First-principles data

| compound | symmetry | system | method | result |
|---|---|---|---|---|
| GeMo2O5 | C2/c, monoclinic | - | r²SCAN+U | net magnetic moment 0.00 μB per atom |
| alpha-Rh2As (110) | - | slab: large | the study of adsorption in BEEF-vdW (on RPBE's structures) | spread of the adsorption energy of H over BEEF-vdW's ensemble 0.09 eV; spread of the adsorption energy of S over BEEF-vdW's ensemble 0.14 eV; spread of the adsorption energy of H less that of S over BEEF-vdW's ensemble 0.08 eV |
| Ba8SiO6 (001) | I4/mmm, tetragonal | slab: large | RPBE | adsorption energy of C by RPBE 2.83 eV |
| BaPbScTaO6 | R3m | - | r2SCAN meta-GGA | density 8.00 g/cm³; energy above competing phases 11 meV/atom; cohesive energy 6.41 eV/atom |